Simulation summary

Task: estimate the r²SCAN result for MgTi3C2 (space group P63/mmc).
Answer: shear modulus 63.1 GPa and modulus of elasticity 162 GPa